K2SrPb2Se4 (C2/m) / PBEsol (remark: doubtful) / direction-averaged hole mass m$_{h}$ (harmonic mean) 0.859 m_0
zirconium palladium phosphide (Zr$_{2}$PdP$_{3}$) (P$\bar{4}$m2) / HSE06 / heat of formation -1.05 eV/atom
Mg-Zr-Ir-In compound MgZrIrIn (F$\bar{4}$3m) / CAM-B3LYP / volume 17.7 Å^3/atom
Cu$_{3}$Si (tricopper silicide) (I4/mmm) / PBEsol / volume 11.5 Å^3/atom
CuGaC$_{4}$PN$_{3}$ (R3m) / PBEsol / ⟨ε$_{∞}$⟩ 3.005 / static refractive index n(0) averaged over directions 1.734 / linear birefringence (e-ray index minus o-ray index) 0.228
Tl2SbBi (I-42d) / mBEEF / volume 38.6 Å^3/atom
Cr-W-Mo-Pt compound CrWMo$_{2}$Pt$_{8}$ (I4/mmm) / HSE06 / calculated E$_{g}$ 0.00 eV
silver zinc indium sulfide (AgZn$_{3}$InS$_{5}$) (P1) / PET-OMat-S (machine-learned potential) / volume 22.1 Å^3/atom
calcium zinc ruthenium silicide (CaZnRuSi$_{2}$) (I$\bar{4}$m2) / r2SCAN / ρ 5.186 g/cm3 / average nearest-neighbor distance 2.567 angstrom / lattice constant a 4.037 angstrom / unit-cell parameter c 10.32 angstrom / avg. NN distance at the Zn site (4 neighbors) 2.433 angstrom
stannite CZGSe / PET-OMat-S (machine-learned potential) / heat of formation -0.36 eV/atom
CaMgAu2Ga (I-4m2) / r2SCAN / heat of formation -0.64 eV/atom
AlAs (P42/mnm) / LDA / calculated minimum direct band gap 1.479 eV [experimental value: AlAs (zincblende, F-43m): smallest direct gap = 3.0 eV]
KAgCaSeS (P-1) / PBEsol / bulk modulus K 18 GPa
Rh-Sn compound RhSn (P6$_{3}$/mmc) / PBEsol / ρ 9.800 g/cm3 / average nearest-neighbor distance 2.665 angstrom / lattice constant a 3.906 angstrom / unit-cell parameter c 5.685 angstrom / avg. NN distance at the Sn site (6 neighbors) 2.665 angstrom
Sr-Li-Al compound SrLi$_{2}$Al$_{3}$ (P6/mmm) / LDA (remark: without LO-TO splitting) / ω$_{max}$(Γ) 458 cm^-1
lanthanum iridium germanide (LaIrGe) (P$\bar{6}$m2) / HSE06 (remark: without LO-TO splitting) / ω$_{max}$(Γ) 227 cm^-1
scandium nickel rhodium silicide (ScNiRhSi$_{2}$) (I$\bar{4}$m2) / r²SCAN-L / density of states N(E) averaged over approximately E$_{F}$ ± 0.2 eV 0.603 states/eV per atom
LiBC (P-6m2) / PET-OMat-S (machine-learned potential) / volume 7.7 Å^3/atom
magnesium mercury selenide (Mg$_{3}$Hg$_{2}$Se$_{5}$) (I$\bar{4}$m2) / M05 / calculated minimum direct band gap 2.791 eV
B$_{3}$AlPSb$_{3}$ (R3m) / rev-vdW-DF2 / density of states N(E) averaged over approximately E$_{F}$ ± 0.2 eV 0.195 states/eV per atom
Mg$_{2}$Si (magnesium silicide) (Fm$\bar{3}$m), +2% equibiaxial strain in (001) / AK13 / calculated minimum direct band gap 2.694 eV [experimental value: unstrained Mg2Si (antifluorite, Fm-3m): smallest direct gap = 2.27 eV (E0 transition at k = 0, tentative assignment, electroreflectance)]
gold palladium antimonide (AuPdSb) (F$\bar{4}$3m) / LDA (remark: doubtful: the cell is unstable against strain in DFT) / second-order elastic constant C$_{11}$ 100.1 GPa / second-order elastic constant C$_{12}$ 125.1 GPa / second-order elastic constant C$_{44}$ -19.76 GPa
Rb2NaInF6 (I4/m), +2.4% biaxial strain in the (110) plane / HISS+SOC / calculated minimum direct band gap 8.767 eV
Mg2Hg2Se3Te (R3m) / PBEsol / volume 29.1 Å^3/atom
MgGa2Se4 (P-42m) / HSE06 / volume 25.6 Å^3/atom
In$_{4}$GeO$_{8}$ (C2/m) / r²SCAN+rVV10 / calculated E$_{g}$ 1.69 eV
AgF2H (P63/mmc) / RS-DDH / calculated E$_{g}$ 6.16 eV
Ti-Zr-Zn compound TiZr$_{2}$Zn$_{3}$ (P4/mmm) / r²SCAN+rVV10 / density of states N(E) averaged over approximately E$_{F}$ ± 0.2 eV 0.295 states/eV per atom
NiPtPd8Bi2 (C2/m), at 3 GPa / LDA / density of states N(E) averaged over approximately E$_{F}$ ± 0.4 eV 0.890 states/eV per atom
CsLaTe$_{2}$O$_{8}$ (P$\bar{3}$m1) / PBEsol / volume 23.0 Å^3/atom
Tl$_{2}$H$_{2}$TeSe (P$\bar{1}$) / HSE06+D3 / volume 28.6 Å^3/atom
ZrSSe (P2$_{1}$/m) / r²SCAN+rVV10 / lattice constant a 6.073 angstrom / b-axis lattice constant 3.732 angstrom / unit-cell parameter c 6.459 angstrom / ρ 4.588 g/cm3 / average nearest-neighbor distance 2.599 angstrom / cell angle beta (conventional cell) 90.66 degrees